AlSi₂Se₆ (space group I4̄2d) | r2SCAN+rVV10 | bulk elastic modulus: 28 GPa
AsS2 (space group P21) | r2SCAN+rVV10 | bulk elastic modulus: 18 GPa
Mg₂AlF₇ (space group P1̄) | r2SCAN meta-GGA | bulk elastic modulus: 83 GPa
Ti3Ni20P6 (space group Fm-3m) | r2SCAN meta-GGA | bulk elastic modulus: 214 GPa